Simulation summary

## hafnium orthosilicate (HfSiO4) (I41/amd), defect pair of B at the Si position and La at the Hf position, charge -1, Cs symmetry
r2SCAN meta-GGA results
average distance between the defect B atom and 4 neighboring O atoms: 1.473 Å
total spin moment m_spin: 1 μ_B

## (101) α-cristobalite SiO2 bearing 4.9 NH2 groups per nm², etch step (*O)3Si(OH) + H2O(g) → (*O)2Si(OH)2 + *OH (H2O breaking the Si-O back bond, with a neighbouring group of the surface as the proton's relay), 1.63 nm² cell
transition-state theory on HSE06-D3(BJ)//r2SCAN+rVV10 results
remark: r2SCAN+rVV10 missed its lab check on barriers; a higher saddle may lie on the way; the surface is metastable, as it has a lower form
log₁₀[r(1 Torr, 25 °C)/s⁻¹] for reaction from the gas phase (r per free site): -20.2
log₁₀[r(1 Torr, 250 °C)/s⁻¹] for reaction from the gas phase (r per free site): -10.7
log₁₀[r(1 Torr, 600 °C)/s⁻¹] for reaction from the gas phase (r per free site): -5.6
decadic logarithm of the barrier-crossing rate constant in s⁻¹ from the adsorbed state at 25 °C: -17.2
decadic logarithm of the barrier-crossing rate constant in s⁻¹ from the adsorbed state at 250 °C: -4.4
decadic logarithm of the barrier-crossing rate constant in s⁻¹ from the adsorbed state at 600 °C: 2.5

## Au (Fm-3m), free-standing 0.71 nm thick (111) film, 3 atomic layers, with 6.8 N atoms/nm² adsorbed in an ordered layer on the top face, 300 K, current along [10-1]
r2SCAN meta-GGA results
remark: not checked against measurements; the adsorbed layer is unstable against desorbing as molecules
Sharvin conductance per unit width: 4.55 G₀/nm
area-specific ballistic conductance G_bal/A: 0.494 ×10¹⁵ S/m²
area-normalized ballistic conductance relative to bulk: 0.547
σ/σ_bulk in the constant relaxation time approximation with τ = τ_bulk: 0.303
G_bal/G_bal,clean along the same crystal direction: 0.511

## Ni(CH2CHCH2)Cp adsorbed on Al/Ni-terminated NiAl(110) precovered with 2.1 CH3CH(CH2)CH3 per nm², 0.94 nm² cell
rev-vdW-DF2 results
maximum Ni-C bond length within the adsorbate: 2.15 Å
longest carbon-carbon bond length in the adsorbate: 1.45 Å

## rhombohedral perovskite LAO, defect pair of F at the O position and Mg at the Al position, in its lowest form at each charge
HSEsol results
remark: rough, as the host's stress is far from linear; the supercell may bias an open shell's anisotropy; not checked against measurements
gradient of formation energy against tensile biaxial strain, (001) plane, charge +2, p-type limit (E_F at VBM): -253 meV/%
dE_f/dε for uniaxial stress ∥ [100] (ε > 0 in tension, q = +2, E_F = E_VBM, min. over orientations): -74 meV/%
max. dE_f/dε over orientations (uniaxial stress ∥ [100], tensile ε > 0, q = +2, E_F = E_VBM): -17 meV/%

## HF-dosed-and-adsorbed Ge(100)(2×1)-H (one H atop each dimer atom, 1.6 HF taken up per nm²), 1.28 nm² cell
r2SCAN+rVV10 results
remark: a rebuilt layer, which a real surface needn't reach; this method missed its lab check on level shifts
vacuum-referenced VBM of the slab's upper half: -5.25 eV
vacuum-referenced CBM projected on the upper half of the slab: -3.69 eV

## tantalum metal (Ta) (P42/mnm), interstitial S (S_{i}) diffusion
r2SCAN meta-GGA results
remark: not checked against measurements
[001] migration barrier ΔE_mig without zero-point vibrational energy (ZPVE): 1.05 eV
[001] migration barrier ΔE_mig including zero-point vibrational energy (ZPVE): 1.03 eV

## monoclinic zirconium dioxide, Rh at the Zr position, charge 0, spin 1/2, about C1 symmetry, nucleus: Zr with 7 O at 2.07 to 2.27 Å, 3.61 Å from the atom with the most spin
DD-PBE0 on HSE06 geometries results
site spin magnetisation (Voronoi-cell integration): 0.002 electrons

## threefold-coordinated Si atom bonded to two Si and one O, close to the HfO2/Si(001) interface, 0.4 Å into the Si from interface 1, the upper (001) face of Si against HfO2, total charge 0, reaction: Si-H + H′2 → Si-H′ + HH′
HSE06 + transition-state theory with a kT/h prefactor results
remark: one path at one site in one model; the products have a lower arrangement; this method missed its lab check
log10 of the reverse-reaction rate per second with zero-point vibrational energy correction, 125 °C: -11.1
log10 of the reverse-reaction rate per second with zero-point vibrational energy correction, 400 °C: -1.0

## polar o-HfO2 (011) (bulk Pmn2_1, free-standing slab, 5 cation layers), indexed on a 3.4 × 5.1 × 3.8 Å cell, with 2 × (O replaced by NH) on each face per 43 Å² cell
r2SCAN+rVV10 results
remark: not checked against measurements; includes the effect of the field from its faces' net charge; it may have no barrier to the lower form; only metastable
excess normal force per unit width per face along the 6.81 Å cell edge (positive in tension): -5.22 N/m
excess in-plane normal force per unit width per face perpendicular to the 6.81 Å cell edge (positive in tension): 3.21 N/m
unsigned excess shear stress τ per film face along the cell's 6.81 Å side: 2.08 N/m

## IrO(CH2CHCH2) adsorbed on Ir(100)
rev-vdW-DF2 results
net QTAIM charge on the adsorbate: -0.44 e
work function shift on adsorption at 1 adsorbate per 1.19 nm²: -0.64 eV
ω_max of the adsorbate (harmonic): 3008 cm^-1

## CO on MnP-type RhSi(011) (axes b < a < c), Si termination, precovered with 2.5 Cl per nm², 1.58 nm² cell
RPBE//rev-vdW-DF2 results
remark: the same calculation in rev-vdW-DF2 missed its lab check on clean surfaces
E_ad (negative = bound): -0.84 eV
change in adsorption energy relative to the clean surface (positive = weaker binding): -0.03 eV

## zinc-blende GaAs (F-43m), Mg on Ga's site next to interstitial H, charge 0, atom: As with 3 Ga at 2.42 to 2.43 Å and 1 Mg at 2.48 Å, 2.5 Å from the defect
HSE06 ΔSCF on r2SCAN geometries results
remark: such values missed their lab check; one k-point can split like atoms by about 0.3 eV
As 3d binding energy shift with respect to the pristine bulk: -0.39 eV

## clean Co(0001), surface Co atom (bonded to 9 Co, and to W of the adsorbate; level with the adsorbate-free surface's top heavy atom) beside the adsorbed product of the step WF5* → WF4* + F* (earlier: WF6 dissociates at its bond to F), coverage 1.19 per nm²
r2SCAN on r2SCAN+rVV10 geometries results
remark: the product may have lower forms
Co Bader charge (ground state): -0.37 e
q_Bader(Co) with the core hole (hole charge included): -0.37 e
local spin moment m_s(Co) in the ground state: 1.07 μ_B
Co atomic spin moment (core-hole state): 0.15 μ_B

## wurtzite gallium(III) nitride, As at the N position, neutral
r2SCAN + T-matrix results
remark: not checked against measurements
lowest-lying phonon scattering resonance frequency, phase-shift derived, sharp or broad: 3.5 THz

## amorphous In-Ga mixed oxide with a molar In-to-Ga ratio of 2:1, O atom (bonded to 2 In and 2 Ga at 1.91 to 2.30 Å), defect-free, quenched sample 8
r2SCAN meta-GGA results
remark: such values missed their lab check; a learned potential made the glass
¹⁷O quadrupole coupling C_Q (eQV_zz/h): 3.34 MHz
EFG asymmetry parameter η: 0.39